DFT results

Compound, Case, Functional, Remark, Result
Ruddlesden-Popper-type Sr3Ti2O7 with barium substituting for 2 of the strontium atoms in 2 formula units, "most stable ordering found, fully relaxed to zero stress, space group I4/mmm, a ≤ b in the undistorted Ruddlesden-Popper cell", r²SCAN+rVV10, this method missed its lab check, soft-mode share of the ionic permittivity along a 0.98; soft-mode share of the ionic permittivity along b 0.98
La/N co-doped CaTiO3 perovskite (1 La replacing Ca and 1 N replacing O per 8 f.u.), "lowest-energy config. found, stress = 0, SG P1, pseudocubic a ≤ b ≤ c", LDA, "the same calculation in r2SCAN+rVV10 missed its lab check; the perovskite cell's tilts and polarity may come from its cation order; functionals disagree on how polar it is; the cell is polar, so this may be a frozen ferroelectric's response", soft-mode share of the ionic permittivity along a 0.26